Computed values

formula & case & method & Sb 5p component of the MO hosting the attached electron after geometry relaxation of the anion [%] & O 2p component of the MO hosting the attached electron after geometry relaxation of the anion [%] & excess-electron orbital RMS radius (optimised anion) [Å] \\
\hline
gaseous SbOF & name: fluorooxoantimony & ωB97M-V//ωB97X-D3(BJ) & 71 & 22 & 1.9 \\